crystal & symmetry & system & method & remark & result \\
\hline
Ag₄Cu₃ & I4/mmm, no. 139 & (001) facet, 12.6 Å thin film & DFT (PBEsol) & - & density of states within about 0.2 eV of the Fermi energy 0.278 states/eV per atom \\
TiTa2 & I4/mmm & Sn substituting for Ta, 1 in 18 & DFT (PBEsol) & - & substitution energy E_sub -1.2 eV \\
Hf2VSnS8 & P2/m & sheet, 2 layers & HISS & - & E_vac − E_CBM 6.0 eV \\
ordered Hf₀.₅Zr₀.₅O₂ & I4₁/a, no. 88 & neutral vacancy on the Zr sublattice (V_Zr), 24 atoms per supercell, pure elements as reference & DFT (r2SCAN) & - & energy of formation 16.9 eV \\
GeIKO₆ & P312, no. 149 & (112̄0) facet, 7.6 Å thin film & DFT (LDA) & - & calculated VBM–CBM gap 1.2 eV \\
Re₈Sc₃U & P3m1, no. 156 & - & DFT (PBEsol) & - & ΔHf -0.2 eV/atom \\
CdSeSn₅Te₅ & Cm, no. 8 & - & PET-MAD-S 1.6 (machine-learned potential) & - & ΔHf -0.3 eV/atom \\
AuCo₂Zr₂ & P4/mbm, no. 127 & - & r2SCAN+rVV10 & - & density of states within about 0.2 eV of the Fermi energy 0.904 states/eV per atom \\
Nb8Rh & I4/mmm & (110) surface, 13.7 Å film & PBEsol+DMFT & - & largest persistent d-electron local moment in the paramagnet 0.146 Bohr magnetons; max. instantaneous d moment 1.775 Bohr magnetons; ratio of the quasiparticle effective mass to the band mass 1.119 \\
Al₃RhSc₃Si₂ & P6̄2m, no. 189 & - & SevenNet-l3i5 (machine-learned potential) & without LO-TO splitting & highest-frequency Γ mode without LO–TO splitting 348 1/cm \\
ordered Hf₀.₇₅Zr₀.₂₅N & P6̄m2, no. 187 & neutral vacancy on the Zr sublattice (V_Zr), 32 atoms per supercell, pure elements as reference & BEEF-vdW & doubtful: it includes the strain energy of another functional's geometry & energy of formation 3.6 eV \\
CaCu2Al & R-3m & (11-20) surface, 12.6 Å film & DFT (PBEsol) & - & WF 4.1 eV \\
AgAlO2 & P63/mmc & Au substituting for Ag, 1 in 8 & DFT (r2SCAN) & - & lattice parameter along the a axis 2.882 Å; c 12.26 Å; mean dopant–neighbour distance over the 2 closest atoms 2.070 Å; relative change in mean atomic volume 0.156 % \\
Pb6CdTe7 & I4/mmm & neutral Cd-on-Pb antisite (site 1 of 3), 28-atom cell & DFT (PBEsol) & - & mean outward NN displacement Δr around the defect -0.065 Å; max. displacement of host atoms 0.195 Å \\
AsMgPSn & Cc, no. 9 & (010) facet, 12.7 Å thin film & hybrid DFT (HSE06) & - & E_vac − E_CBM 4.1 eV \\
Cu₅Mg & P6/mmm, no. 191 & - & DFT (LDA) & - & density of states within about 0.4 eV of the Fermi energy 0.329 states/eV per atom \\